MACE-MPA-0 (machine-learned potential) predicts that Mn12Si3Ge (space group Pm-3m) has a Hill shear modulus of 79.98 GPa, an isotropic Young's modulus in the Voigt–Reuss–Hill (VRH) scheme of 203.4 GPa, a highest zone-center phonon frequency of the computed cell of 317.8 1/cm and an energy relative to the composition-weighted average of Mn3Si and Mn3Ge in their Fm-3m forms of 4.126 meV per atom.